{"compound": "B4N2AsP", "space_group": "Pm", "method": "DFT (LDA)", "remark": "doubtful: it includes the strain energy of another functional's geometry", "energy of formation [eV/atom]": -0.3}
{"compound": "InGeGaTe3", "space_group": "I4mm, #107", "method": "DFT (LDA)", "energy of formation [eV/atom]": -0.2}
{"compound": "GaB4P5", "space_group": "R3m", "method": "DFT-HSE06", "energy of formation [eV/atom]": -0.3}
{"compound": "Ni2NbSi2", "space_group": "I4/mmm, #139", "method": "DFT-r2SCAN", "energy of formation [eV/atom]": -0.6}
{"compound": "InAlGa2O6", "space_group": "Cm", "method": "DFT-PBEsol", "energy of formation [eV/atom]": -2.1}
{"compound": "Zn3SeTe2", "space_group": "Imm2, #44", "method": "DFT-PBEsol", "energy of formation [eV/atom]": -0.5}
{"compound": "Sc6Ca2O", "space_group": "Fm-3m, #225", "method": "DFT-PBEsol", "energy of formation [eV/atom]": -0.4}
{"compound": "Ca2BiSb2", "space_group": "Immm", "method": "DFT-PBEsol", "energy of formation [eV/atom]": -0.7}
{"compound": "Au2YBa", "space_group": "P4/mmm, #123", "method": "LAK", "energy of formation [eV/atom]": -0.8}
{"compound": "AlWTi", "space_group": "I4mm, #107", "method": "vdW-DF2", "energy of formation [eV/atom]": -0.2}
{"compound": "Ni4AuIn3", "space_group": "P4/mmm", "method": "r2SCAN+rVV10", "energy of formation [eV/atom]": -0.1}
{"compound": "Ba4B2O6BrCl", "space_group": "P3m1", "method": "DFT-PBEsol", "energy of formation [eV/atom]": -2.8}
{"compound": "Ag2Zn4La", "space_group": "I4/mmm, #139", "method": "DFT-HSE06", "remark": "doubtful: it includes the strain energy of another functional's geometry", "energy of formation [eV/atom]": -0.2}
{"compound": "FeInCl6", "space_group": "P-1, #2", "method": "r2SCAN+rVV10", "energy of formation [eV/atom]": -1.2}
{"compound": "Zr2Ta3Sc", "space_group": "P-62m, #189", "method": "DFT-HSE06", "energy of formation [eV/atom]": 0.2}
{"compound": "K2TeCl4", "space_group": "I4/mmm, #139", "method": "rSCAN", "energy of formation [eV/atom]": -1.5}
{"compound": "Rb2AsOF5", "space_group": "I4mm, #107", "method": "DFT-PBEsol", "energy of formation [eV/atom]": -2.4}
{"compound": "AlInCaGe2", "space_group": "P3m1, #156", "method": "DFT-PBEsol", "energy of formation [eV/atom]": -0.3}
{"compound": "La3K3S3TeSe2", "space_group": "Cm, #8", "method": "DFT-r2SCAN", "energy of formation [eV/atom]": -2.1}
{"compound": "Ga4Mg2Ca", "space_group": "I4/mmm, #139", "method": "DFT-r2SCAN", "energy of formation [eV/atom]": -0.3}
{"compound": "ZrHfCa2P4", "space_group": "P2/m, #10", "method": "LAK", "remark": "doubtful: it includes the strain energy of another functional's geometry", "energy of formation [eV/atom]": -1.4}
{"compound": "Ni2Ir3Co3Si4", "space_group": "I-42m, #121", "method": "DFT-r2SCAN", "energy of formation [eV/atom]": -0.3}
{"compound": "NaGaGeSe4", "space_group": "I-4", "method": "PET-OMAD-S (machine-learned potential)", "energy of formation [eV/atom]": -0.6}
{"compound": "Ga3Al4As7", "space_group": "I-4m2", "method": "DFT-PBEsol", "energy of formation [eV/atom]": -0.4}